the aqueous cleavage of the Si-N bond of Si(CH2SiH3)(OH)2-NHSiH3 (a cluster model of SiCN) by F⁻ with NH4⁺, 3 further explicit waters, etchant at 1 mol/L, its parts already together, associative path by r²SCAN-D4/SMD//B3LYP-D4 (remark: this method missed its lab check) → relative Gibbs energy of the post-reaction complex (25 °C, separated reactants as zero) -16.1 kJ mol⁻¹
acid attack by aqueous H3O⁺ on the silicon nitride model cluster Si(NH2)3-NH2 with hydrolysis of its Si–N bond, 4 further explicit waters, etchant at 1 mol/L, associative path by ωB97M-V/SMD//B3LYP-D4 (remark: this method missed its lab check) → relative Gibbs energy of the post-reaction complex (25 °C, separated reactants as zero) -132.2 kJ mol⁻¹
Zr–N bond breaking by HF2⁻(aq) in the Zr(OH)3-NHZr(OH)3 cluster model of an oxidized Zr nitride surface, 3 further explicit waters, etchant at 1 mol/L, a path on which the metal first binds the new group by LC-ωPBE-D3(BJ)/SMD//B3LYP-D4 (remark: this method missed its lab check; includes the metal's uptake of water; the metal may hold too few waters; forms with a further bridge, which can be much lower, were left out) → relative Gibbs energy of the post-reaction complex (25 °C, separated reactants as zero) -273.0 kJ mol⁻¹
Si–O bond-breaking reaction of the SiO2 model cluster Si(OSiH3)F2-OSiH3 with HF and AcOH in water, 3 further explicit waters, etchant at 1 mol/L, its parts already together, associative path by PBE0-D3(BJ)/SMD//B3LYP-D4 (remark: this method missed its lab check) → relative Gibbs energy of the post-reaction complex (25 °C, separated reactants as zero) 31.1 kJ mol⁻¹
aqueous cleavage of the Si-N bond of Si(SiH3)2(NH2)-NHSiH3 (a cluster model of silicon-rich nitride) by water, 3 further explicit waters, in pure water, associative path by ωB97M-V/SMD//B3LYP-D4 (remark: this method missed its lab check) → relative Gibbs energy of the post-reaction complex (25 °C, separated reactants as zero) -26.8 kJ mol⁻¹
the aqueous cleavage of the Si-N bond of SiF3-NHSi(NH2)3 (a cluster model of silicon nitride) by H3PO4, 3 further explicit waters, etchant at 1 mol/L, associative path by r²SCAN-D4/SMD//B3LYP-D4 (remark: this method missed its lab check) → relative Gibbs energy of the post-reaction complex (25 °C, separated reactants as zero) -68.8 kJ mol⁻¹
aqueous cleavage of the Si-O bond of Si(OH)3-OB(OH)2 (a cluster model of borosilicate glass) by HF with H3PO4, 3 further explicit waters, etchant at 1 mol/L, its parts already together, associative path by r²SCAN-D4/SMD//B3LYP-D4 (remark: this method missed its lab check) → relative Gibbs energy of the post-reaction complex (25 °C, separated reactants as zero) -13.4 kJ mol⁻¹
aqueous-phase scission of the scandium–oxygen bond in Sc(OH)2(H2O)-OSc(OH)2(H2O) (a molecular model for Sc2O3) by the OH⁻ ion, 3 further explicit waters, etchant at 1 mol/L, hydrolysis by r²SCAN-D4/SMD//B3LYP-D4 (remark: this method missed its lab check; includes the metal's uptake of water; the metal may hold too few waters; forms with a further bridge, which can be much lower, were left out) → relative Gibbs energy of the post-reaction complex (25 °C, separated reactants as zero) -63.6 kJ mol⁻¹
aqueous-phase reaction Si(OH)3-Si(SiH3)2GeH3 + H2O (Si–Si cleavage, SiGe cluster model), 3 further explicit waters, in pure water, associative path by ωB97M-V/SMD//B3LYP-D4 (remark: this method missed its lab check) → relative Gibbs energy of the post-reaction complex (25 °C, separated reactants as zero) -84.4 kJ mol⁻¹
SiF3–CH3 + HF (aqueous Si–C cleavage, low-k organosilicate cluster model), 3 further explicit waters, etchant at 1 mol/L, associative path by LC-ωPBE-D3(BJ)/SMD//B3LYP-D4 (remark: this method missed its lab check) → relative Gibbs energy of the post-reaction complex (25 °C, separated reactants as zero) -70.9 kJ mol⁻¹
OH⁻-induced Si–Si cleavage of Si(SiH3)2(OH)-SiH3 in water (cluster model for Si), 2 further explicit waters, etchant at 1 mol/L, associative path by ωB97M-V/SMD//B3LYP-D4 (remark: this method missed its lab check) → relative Gibbs energy of the post-reaction complex (25 °C, separated reactants as zero) -107.3 kJ mol⁻¹
the aqueous cleavage of the Si-N bond of Si(NH2)F2-N(SiH3)2 (a cluster model of silicon nitride) by water (helped by NH3), 3 further explicit waters, etchant at 1 mol/L, associative path by LC-ωPBE-D3(BJ)/SMD//B3LYP-D4 (remark: this method missed its lab check) → relative Gibbs energy of the post-reaction complex (25 °C, separated reactants as zero) -50.6 kJ mol⁻¹
aqueous Ta-O scission with H3PO4 as the etching species (TaO(OH)2-OTaO(OH)2 cluster for Ta2O5), no further explicit waters, etchant at 1 mol/L, a path on which the metal first binds the new group by LC-ωPBE-D3(BJ)/SMD//B3LYP-D4 (remark: this method missed its lab check; includes the metal's uptake of water; the metal may hold too few waters; forms with a further bridge, which can be much lower, were left out) → relative Gibbs energy of the post-reaction complex (25 °C, separated reactants as zero) -29.7 kJ mol⁻¹
aqueous-phase Si–N bond scission by F⁻/NH4⁺ in the SiN_x model cluster SiH(OH)2-NHSiH3, 3 further explicit waters, etchant at 1 mol/L, its parts already together, associative path by ωB97M-V/C-PCM//B3LYP-D4 (remark: this method missed its lab check) → relative Gibbs energy of the post-reaction complex (25 °C, separated reactants as zero) -3.9 kJ mol⁻¹
B–N bond cleavage in B(NH2)(OH)–NHB(NH2)2 (cluster model of BN) by aqueous HF, 3 further explicit waters, etchant at 1 mol/L, associative path by LC-ωPBE-D3(BJ)/SMD//B3LYP-D4 (remark: this method missed its lab check) → relative Gibbs energy of the post-reaction complex (25 °C, separated reactants as zero) -56.2 kJ mol⁻¹
aqueous-phase scission of the silicon–germanium bond in SiH2(GeH3)-GeH3 (a molecular model for SiGe) by the OH⁻ ion, no further explicit waters, etchant at 1 mol/L, associative path by PBE0-D3(BJ)/SMD//B3LYP-D4 (remark: this method missed its lab check; with so few waters the separated reactants lie too high, so the etchant seems too reactive) → relative Gibbs energy of the post-reaction complex (25 °C, separated reactants as zero) -64.2 kJ mol⁻¹
aqueous cleavage of the Si-O bond of Si-OH at a corner of the cage Si4O6, whose other corners bear H (a cluster model of SiO2) by OH⁻, 3 further explicit waters, etchant at 1 mol/L, associative path by ωB97M-V/C-PCM//B3LYP-D4 (remark: this method missed its lab check) → relative Gibbs energy of the post-reaction complex (25 °C, separated reactants as zero) -37.6 kJ mol⁻¹
aqueous Si-O scission with H3PO4 as the etching species (Si(OH)3-OSi(OH)3 cluster for SiO2), 1 further explicit water, etchant at 1 mol/L, associative path by LC-ωPBE-D3(BJ)/SMD//B3LYP-D4 (remark: this method missed its lab check) → relative Gibbs energy of the post-reaction complex (25 °C, separated reactants as zero) 18.8 kJ mol⁻¹
F⁻-induced Si–Si bond scission in the silicon model cluster SiF3–SiH2SiH3 in water, 3 further explicit waters, etchant at 1 mol/L, associative path by ωB97M-V/SMD//B3LYP-D4 (remark: this method missed its lab check) → relative Gibbs energy of the post-reaction complex (25 °C, separated reactants as zero) -131.5 kJ mol⁻¹
aqueous-phase Si–Sb bond cleavage of SiF3–SbH2 by the OH⁻ anion (cluster model of Si doped with Sb), 3 further explicit waters, etchant at 1 mol/L, associative path by ωB97M-V/C-PCM//B3LYP-D4 (remark: this method missed its lab check) → relative Gibbs energy of the post-reaction complex (25 °C, separated reactants as zero) -160.1 kJ mol⁻¹
SiH2(NH2)-H + HO2⁻ reaction in water oxidizing the Si-H bond (cluster model of hydrogen-rich nitride or polysilazane), 3 further explicit waters, etchant at 1 mol/L, multistep oxidation by ωB97M-V/SMD//B3LYP-D4 (remark: this method missed its lab check) → relative Gibbs energy of the post-reaction complex (25 °C, separated reactants as zero) -440.2 kJ mol⁻¹
the aqueous cleavage of the Sn-O bond of Sn(OH)3-OSi(OH)3 (a cluster model of a silicate of Sn) by acid hydrolysis with H3O⁺, 3 further explicit waters, etchant at 1 mol/L, hydrolysis by LC-ωPBE-D3(BJ)/SMD//B3LYP-D4 (remark: this method missed its lab check; includes the metal's uptake of water; the metal may hold too few waters; forms with a further bridge, which can be much lower, were left out) → relative Gibbs energy of the post-reaction complex (25 °C, separated reactants as zero) -17.5 kJ mol⁻¹
aqueous-phase scission of the silicon–oxygen bond in SiF3-OSi(OH)3 (a molecular model for SiO2) by the F⁻ ion, 2 further explicit waters, etchant at 1 mol/L, associative path by DLPNO-CCSD(T)/CBS//B3LYP-D4 plus ωB97M-V/SMD solvation (remark: this method missed its lab check) → relative Gibbs energy of the post-reaction complex (25 °C, separated reactants as zero) -45.7 kJ mol⁻¹
breaking of the silicon–silicon bond in Si(OH)3-Si(SiH3)(GeH3)2 (a molecular model of SiGe) by the HF2⁻ ion in water, 3 further explicit waters, etchant at 1 mol/L, associative path by LC-ωPBE-D3(BJ)/SMD//B3LYP-D4 (remark: this method missed its lab check) → relative Gibbs energy of the post-reaction complex (25 °C, separated reactants as zero) -80.1 kJ mol⁻¹
NH2O⁻-induced Si–Si cleavage of SiH(SiH3)(OH)-SiH3 in water (cluster model for Si), 3 further explicit waters, etchant at 1 mol/L, associative path by PBE0-D3(BJ)/SMD//B3LYP-D4 (remark: this method missed its lab check) → relative Gibbs energy of the post-reaction complex (25 °C, separated reactants as zero) -84.3 kJ mol⁻¹
Ti–N bond scission by H3PO4(aq) in the TiF3-NH2 cluster model of an oxidized Ti nitride surface, 3 further explicit waters, etchant at 1 mol/L, a path on which the metal first binds the new group by LC-ωPBE-D3(BJ)/SMD//B3LYP-D4 (remark: this method missed its lab check; includes the metal's uptake of water; the metal may hold too few waters) → relative Gibbs energy of the post-reaction complex (25 °C, separated reactants as zero) -136.6 kJ mol⁻¹
oxidative attack of Br2 on the Zn–Te bond of the Zn(OH)(H2O)2–TeH cluster model of ZnTe in water, 3 further explicit waters, etchant at 1 mol/L, multistep oxidation by ωB97M-V/SMD//B3LYP-D4 (remark: this method missed its lab check; a structure keeps a stray imaginary mode; includes the metal's uptake of water; the metal may hold too few waters) → relative Gibbs energy of the post-reaction complex (25 °C, separated reactants as zero) -195.8 kJ mol⁻¹
aqueous H2O2/F⁻ oxidation of the edge Si(OH)2-Si bond on an H-terminated Si10 cage representing Si(100), 3 further explicit waters, etchant at 1 mol/L, its parts already together, multistep oxidation by ωB97M-V/SMD//B3LYP-D4 (remark: this method missed its lab check) → relative Gibbs energy of the post-reaction complex (25 °C, separated reactants as zero) -513.1 kJ mol⁻¹
the aqueous cleavage of the In-O bond of In(OH)2(H2O)-OSn(OH)3 (a cluster model of an oxide of In, Ga, Zn or Sn, such as IGZO or ITO) by acid hydrolysis with H3O⁺, 3 further explicit waters, etchant at 1 mol/L, hydrolysis by ωB97M-V/C-PCM//B3LYP-D4 (remark: this method missed its lab check; includes the metal's uptake of water; the metal may hold too few waters; forms with a further bridge, which can be much lower, were left out) → relative Gibbs energy of the post-reaction complex (25 °C, separated reactants as zero) -105.3 kJ mol⁻¹
the aqueous cleavage of the Si-Ge bond of Si(GeH3)(OH)2-GeH3 (a cluster model of SiGe) by HF2⁻, 1 further explicit water, etchant at 1 mol/L, associative path by LC-ωPBE-D3(BJ)/SMD//B3LYP-D4 (remark: this method missed its lab check; with so few waters the separated reactants lie too high, so the etchant seems too reactive) → relative Gibbs energy of the post-reaction complex (25 °C, separated reactants as zero) -74.4 kJ mol⁻¹
the aqueous cleavage of the Si-O bond of Si(OH)2F-OSiH3 (a cluster model of SiO2) by HF with H3PO4, 3 further explicit waters, etchant at 1 mol/L, its parts already together, associative path by r²SCAN-D4/SMD//B3LYP-D4 (remark: this method missed its lab check) → relative Gibbs energy of the post-reaction complex (25 °C, separated reactants as zero) 11.6 kJ mol⁻¹
aqueous-phase scission of the gallium–nitrogen bond in Ga(OH)F(H2O)-NHGa(OH)2(H2O) (a molecular model for GaN) by the HF2⁻ ion, 3 further explicit waters, etchant at 1 mol/L, a path on which the metal first binds the new group by ωB97M-V/SMD//B3LYP-D4 (remark: this method missed its lab check; includes the metal's uptake of water; the metal may hold too few waters; forms with a further bridge, which can be much lower, were left out) → relative Gibbs energy of the post-reaction complex (25 °C, separated reactants as zero) -46.5 kJ mol⁻¹